DFT results

According to HSE06 on r2SCAN geometries, a Zn atom (bonded to 5 O; 3.05 Å from the defect) at an O vacancy (charge 0; the missing O was bonded to 2 Ga and 2 Zn; nearest metals Zn at 1.7 Å, Ga at 1.8 Å, Ga at 1.8 Å, Zn at 2.6 Å and Zn at 3.1 Å) in amorphous Ga-Zn oxide (Ga:Zn = 1:1) (remark: such values missed their lab check; a learned potential made the glass) has a quadrupole coupling C_Q of ⁶⁷Zn of 16.2 MHz.
At the ωB97X-D3(BJ) level, gaseous LuMe (name: methyllutetium) shows a Hirshfeld charge on the Lu atom of 0.32 e and a Hirshfeld charge on the methyl ligand of -0.32 e.
According to HSE06 ΔSCF on r2SCAN geometries, a vacancy of La next to a vacancy of O in rhombohedral LaAlO3 (R-3c) (charge -1, atom: Al with 5 O at 1.78 to 1.88 Å, 2.1 Å from the defect) (remark: such values missed their lab check, which had only other elements) has a core-level Al 2p binding-energy shift (relative to the perfect crystal) of 0.04 eV.
According to r2SCAN+rVV10, one Co atom on free-standing pristine monolayer InSe (remark: this method missed its lab check) has a binding energy (at its deepest site, against the free atom, positive if bound) of 3.04 eV, an energy relative to the free atom (at the transition state for passing through) of -1.79 eV, an energy relative to bulk Co (at its deepest site) of 1.85 eV and an energy relative to bulk Co (at the transition state for passing through) of 3.11 eV.
According to DFT (r2SCAN), Si (silicon) (Fd-3m, #227) (stretched along [111] with all other stress components relaxed to a constant 2 GPa hydrostatic tension, stress and strain in excess of their hydrostatic values) has a lowest phonon frequency (over a small supercell's wavevectors without the translations, negative if imaginary, at 15% tensile strain) of 4.21 THz.
At the DFT (r2SCAN) level, a Zn atom (bonded to 5 O; 2.62 Å from the defect) at interstitial H (charge -1; as H on metal; nearest metals Zn at 1.6 Å, Zn at 2.0 Å, Zn at 2.6 Å, Ga at 3.1 Å and Ga at 3.2 Å) in amorphous InGaZnO4 of low density (5.53 g/cm³) (remark: not checked against measurements; a learned potential made the glass; usually not the lowest form at this charge; without the cell's charged background, about 0.2 eV higher per unit of positive charge; with the core hole its sign may differ) shows an initial-state Zn 1s binding-energy shift (relative to its element's mean in the defect-free film) of -0.71 eV and an initial-state Zn 1s binding-energy shift (relative to the same atom without the defect) of 0.01 eV.
At the r2SCAN+rVV10//rev-vdW-DF2 level, the reaction Ru(acac)3* + O* → Ru(acac)2* + CH3C(O)2CHC(CH3)O* on Ru(10-11) (acac: acetylacetonate) (remark: this method puts whole depositions too far uphill; close to its periodic image, so may depend on the cell's size) shows a reaction energy (each species adsorbed separately) of 0.25 eV.
According to r2SCAN-D4//ωB97X-D3(BJ), the gas-phase silylation MoOCl4 + Si2H6 → MoO(SiH3)Cl3 + SiH3Cl (remark: not checked against measurements) has a reaction enthalpy at 298 K of -34.5 kJ/mol.
According to r2SCAN+rVV10, the polar Pca2₁ phase of HfO2 with 12.5 cat.% Ga and 12.5 cat.% Ta (no applied stress, one SQS realization with cell contents Hf24Ga4Ta4O64) (remark: not checked against measurements; uncertain, as one strain is very soft) has a Hill bulk modulus of 175 GPa and a Hill shear modulus of 99 GPa.
At the HSE06 ΔSCF on r2SCAN geometries level, a random atom in amorphous In-Zn oxide (In:Zn = 1:2) (defect-free) (remark: not checked against measurements; a learned potential made the glass) shows a core-level Zn 2p binding-energy shift (relative to its element's mean in the defect-free film, lowest of 4 sites) of -0.15 eV, a core-level Zn 2p binding-energy shift (relative to its element's mean in the defect-free film, highest of 4 sites) of 0.69 eV and a scatter (1σ) of the core-level Zn 2p binding-energy shift (over 4 sites) of 0.36 eV.
At the DFT (r2SCAN) level, ordered Mg0.5Zn0.5Ag (Fm-3m, #225) (remark: not checked against measurements) shows an electron-phonon coupling constant λ of 0.320, a transport electron-phonon coupling constant λ_tr of 0.329 and a logarithmic average phonon energy ω_log of 10.6 meV.
At the optB88-vdW//rev-vdW-DF2 level, SiHBr* → SiH* + Br* on the Si-terminated C54-TiSi2(111) surface (remark: not checked against measurements) shows a reaction energy (each species adsorbed separately) of 0.12 eV.
According to PBE0-D3(BJ)//ωB97X-D3(BJ), the gas-phase dissociation Mo(NtBu)Me2 → Mo(NtBu)Me + CH3 (remark: not checked against measurements) has a bond dissociation energy at 0 K of 2.59 eV.
According to r2SCAN-D4//ωB97X-D3(BJ), gaseous AlCl2(Me-amd) (name: dichloro(N,N'-dimethylacetamidinato)aluminium) (remark: not checked against measurements) has a vertical ionization energy of 8.38 eV and an adiabatic ionization energy of 8.07 eV.
At the r2SCAN+rVV10 level, charge-compensated Gd-doped tetragonal ZrO2 (P42/nmc) with Gd on 6.25% of cation sites and vacancies on 1.56% of O sites (εxx = εyy = +1% referred to the polar phase's (001) plane, this phase's own lowest-energy orientation, one SQS realization, Zr30Gd2O63) shows an effective coordination number of Gd of 7.6, a mean bond length of Gd of 2.357 Å, an effective coordination number of Zr of 6.2, a mean bond length of Zr of 2.146 Å, an effective coordination number of O of 3.2 and a mean bond length of O of 2.156 Å.
At the RPA+rSE@PBEsol//r2SCAN+rVV10 level, HfCl4 adsorbed on α-quartz SiO2(10-10) with 7.6 vicinal silanols per nm² (molecularly adsorbed at 0.76 per nm²) (remark: not checked against measurements) shows an adsorption energy (negative if bound) of -0.98 eV.
According to rev-vdW-DF2, the Si-terminated TaSi2(10-12) surface with one Si atom at 4.2 Å depth replaced by S (remark: this method missed its lab check on pure metals) has a substitution energy (S taken from gaseous H2S minus H2, Si returned to solid Si) of 0.50 eV.
At the DFT (r2SCAN) level, an O atom (bonded to 2 In and 1 Ga; 2.48 Å from the defect) at an O vacancy holding one H (charge +1; as H on metal; the missing O was bonded to 2 In, 1 Ga and 1 Zn; nearest metals Ga at 2.0 Å, Zn at 2.2 Å, In at 2.4 Å, In at 2.6 Å and In at 2.8 Å) in amorphous In-Ga-Zn oxide (In:Ga:Zn = 4:1:1) (remark: not checked against measurements; a learned potential made the glass; without the cell's charged background, about 0.2 eV higher per unit of positive charge; with the core hole its sign may differ) shows an initial-state O 1s binding-energy shift (relative to its element's mean in the defect-free film) of 0.34 eV and an initial-state O 1s binding-energy shift (relative to the same atom without the defect) of 0.28 eV.
At the LAK on r2SCAN geometries level, a Ga atom (bonded to 4 O; 3.64 Å from the defect) at an O vacancy holding one H (charge +1; as H on metal; the missing O was bonded to 3 Ga; nearest metals Ga at 1.7 Å, Ga at 2.0 Å, Ga at 2.2 Å, Ga at 3.5 Å and Ga at 3.5 Å) in amorphous In-Ga-Zn-O (In:Ga:Zn = 1:3:2) (remark: such values missed their lab check; a learned potential made the glass) shows a quadrupole coupling C_Q of ⁷¹Ga of 16.5 MHz.
At the r2SCAN+rVV10 level, one H2 molecule in amorphous Ga2O3 network (at the transition state in the bottleneck of one simulation cell, within a ring of 5 Ga and 5 O, centered 1.58 Å from the nearest atom of the unperturbed glass, shortest contact H···O 1.95 Å) (remark: a learned potential made the glass; bonds of the glass change; for the intact gas, which may also react with the glass) shows a Bader charge of the molecule of -0.02 e, a bond length in the molecule of 0.746 Å, a largest displacement of an atom of the glass of 0.85 Å and a strain energy of the glass of 0.95 eV.
At the rev-vdW-DF2 level, SiH3SiH2SiH2 on Si-terminated TiSi(210) (b < c < a setting) (remark: this method missed its lab check; an adsorbate has partly split) shows a formation energy (against SiH4(g) and H2(g)) of -2.34 eV.
According to ωB97M-V//ωB97X-D3(BJ), the addition reaction MoO2Cl2 + N2H4 → MoO(NH2NH)(OH)Cl2 in the gas phase (remark: not checked against measurements) has an activation enthalpy at 298 K (from separated reactants, singlet path) of 62.4 kJ/mol.
According to r2SCAN + SOC, CdPd5Se (P4/mmm, #123) (r2SCAN lattice parameters and atomic positions) has a product ρλ of resistivity and mean free path (constant mean free path, along a) of 25.5 ×10⁻¹⁶ Ω m², a product ρλ of resistivity and mean free path (constant mean free path, along c) of 24.2 ×10⁻¹⁶ Ω m² and a product ρλ of resistivity and mean free path (constant mean free path, from the conductivity's mean over directions) of 25.1 ×10⁻¹⁶ Ω m².
At the hybrid DFT (HSE06) level, polar orthorhombic (Pca21) Hf0.5Zr0.5O2 with Be on 9.38% of the cation sites and compensating vacancies on 4.69% of the O sites (stress-free, one quasi-random Zr15Hf14Be3O61 cell, single domain, axis 1 the long one and 3 along the polarization as counted from fluorite) (remark: not checked against measurements) shows a piezoelectric constant d33 of -0.4 pm/V, a piezoelectric constant d31 of -3.1 pm/V, a piezoelectric constant d32 of -1.6 pm/V, a piezoelectric constant d15 of -1.1 pm/V, a piezoelectric constant d24 of 4.8 pm/V and a piezoelectric constant d33,f of a clamped film (along c) of -1.86 pm/V.